Calculated properties

HSE06 predicts that neutral antisite Nb on the W sublattice in NbWMo6 intermetallic (P4/mmm) (32-atom cell, μ_i = μ_i(pure element)) (remark: doubtful: it includes the strain energy of another functional's geometry) has a defect formation energy of -0.4 eV.
BEEF-vdW predicts that a neutral missing Rh atom (site 4 of 4) in Sc2TaRh9 intermetallic (P4/mmm) (48-atom supercell) has a density of states within about 0.4 eV of the Fermi energy of 0.937 states/eV per atom.
PBEsol gives a neutral missing Au atom in Zr2AuC (zirconium gold carbide) (P2_1/m) (32-atom cell, μ_i = μ_i(pure element)) a defect formation energy of 2.2 eV.
r2SCAN+rVV10+SOC predicts that Ta-site Zr (site 1 of 3) in ordered Ta0.875Nb0.125 (I4/mmm) (Zr doping level: 3.57%) has a density of states within about 0.4 eV of the Fermi energy of 1.319 states/eV per atom.